First-principles data

Compound, Symmetry, System, Method, "Lowest vibrational frequency of a small supercell strained 12% in tension (rigid translations removed, imaginary shown as negative) [THz]", "Lowest vibrational frequency of a small supercell strained 15% in tension (rigid translations removed, imaginary shown as negative) [THz]"
NbAl3, I4/mmm, "D022 structure, in uniaxial strain normal to (001), lateral lattice held", r2SCAN, 2.79, 1.62